## Sc6AsP2Sb3 in C2/m, neutral O interstitial, 36-atom cell, from the pure elements
LDA results
remark: doubtful: it includes the strain energy of another functional's geometry
E_f: -2.80 eV